Simulation summary

r2SCAN+rVV10 gives Pb$_{3}$STe$_{2}$ (space group P$\bar{3}$m1) a volume of 31.3 Å³/atom. SOGGA predicts that TlSe-type In$_{0.5}$Ga$_{0.5}$Te ((100) biaxial strain, ε$_{∥}$ = -3%, ε$_{⊥}$ = 0) has an energy relative to the unstrained cell of 15.61 meV/atom and a mean in-plane stress, positive in tension of -3.194 GPa. AM05 gives VTe (space group Cmcm) a magnetic moment of 0.00 μB/atom. DFT-PBEsol predicts that PbHgMg$_{4}$Se$_{4}$Te$_{2}$ (space group Cm) ((010) biaxial strain, ε = -1.5%) has an electron effective mass of 0.20 m_e. MACE-MPA-0 (machine-learned potential) gives SnNi$_{5}$ (space group C2/m) a formation energy of -0.07 eV/atom. DFT (LDA) gives ScGeSbSe$_{4}$ (space group R3m) ((0001) biaxial strain, ε = -0.8%) a density of states within about 0.2 eV of the Fermi level of 0.098 states/eV per atom, an energy relative to the unstrained cell of 1.077 meV/atom and a mean in-plane stress, positive in tension of -0.835 GPa. DFT (LDA) gives K3MnCl5 (space group I4/mcm) (spins ferromagnetic) a largest spin moment on one atom of 4.168 μB. PET-MAD-S 1.6 (machine-learned potential) gives ordered NbW$_{0.25}$Mo$_{0.75}$ (space group I4/mmm) (ordering with I4/mmm symmetry, 42% of pairs unlike) a volume of 16.9 Å³/atom. DFT-PBEsol predicts that Hf4Zn2Cd5 (space group P2/m) has a lowest optical phonon at the zone centre (negative if imaginary) of 46.85 cm⁻¹. G0W0+BSE gives MgB$_{2}$GeO$_{6}$ (space group R$\bar{3}$) (+3% shear, axes [1$\bar{1}$00] and [0001]) a binding energy of the lowest direct exciton of 0.868 eV, an energy of the lowest bright exciton of 6.924 eV and a refractive index at 589 nm with excitons of 1.796. PET-OMat-S (machine-learned potential) predicts that V$_{2}$ZrS (space group Cmcm) (cell parameters taken from ZrTi$_{2}$S) has a bulk modulus of 102 GPa. hybrid DFT (HSE06) predicts that SrTiF6 (space group R-3m) has a calculated smallest direct gap of 6.690 eV.